First-principles data

We ran r²SCAN+rVV10 with HSE06 band edges on P-3m1 Sc2C(10-10) on I-43d Bi4Ge3O12(110) (remark: this method failed a lab check: a barrier's change between two metals on one substrate) and found that its n-type SBH is 1.53 eV and its p-type SBH is 3.05 eV.

When a Mg (10-10) [P63/mmc]/TiO2 (101) [I41/amd] stack is calculated with r²SCAN+rVV10, the shortest distance across the interface is 1.94 Å and the interface dipole is -1.30 eV.

We ran r²SCAN+rVV10 on LaBN2 in P-1 and found that its minimum matching area on Si(001) within 2% lattice mismatch is 207 Å² and its strain ε at the optimal simple lattice match with Si(001) is 15.8 %.

We ran r²SCAN+rVV10 on a ZnTiO3 (0001) [R-3]/CdSe (0001)B [P63mc] stack, coincidence cell 2 and found that its work of separation W_sep is 0.962 J/m², its shortest distance across the interface is 2.20 Å and its interface dipole is 0.199 eV.